DFT results

[r2SCAN meta-GGA] La2MgRe3 (P63/mmc): shear modulus = 35 GPa, elastic modulus (E) = 96 GPa
[r2SCAN meta-GGA] NiAlSi (F-43m): atomic volume = 14 Å3/atom
[r2SCAN meta-GGA] K3Na3LiAl3Ge2O12 (P1): magnetic moment = 0.0 μ_B/atom
[r2SCAN+rVV10] ReHfCsN4 (P63): formation enthalpy = -0.8 eV/atom
[r2SCAN+rVV10] TeO2 (P41212): magnetic moment = 0.0 μ_B/atom
[r2SCAN meta-GGA] V2NaO4 (Pnma): ρ = 4.50 g cm⁻³, E_compound − E_competing phases = -20 meV/atom, E_coh per atom = 5.68 eV/atom, total density of states (TDOS) at EF = 0.30 per eV per atom
[r2SCAN meta-GGA] Ir6Zn (I4/mmm): atomic volume = 14 Å3/atom
[r2SCAN+rVV10] Cd6Cs12Te11 (Cm): atomic volume = 45 Å3/atom
[r2SCAN meta-GGA] NiZrSiTe (P4/nmm): ρ = 7.14 g cm⁻³, E_compound − E_competing phases = 403 meV/atom, E_coh per atom = 4.83 eV/atom, total density of states (TDOS) at EF = 0.23 per eV per atom
[r2SCAN meta-GGA] Pt2YCa2 (R-3): atomic volume = 25 Å3/atom
[r2SCAN+U+rVV10] NiBF5 (Pnma), (012) facet (remark: perhaps lowered by a distortion): specific surface energy = 0.5 J/m2
[r2SCAN meta-GGA] Ga2NiW3C (Fd-3m), (100) facet, ISPIN = 1: E_vac − EF = 4.1 eV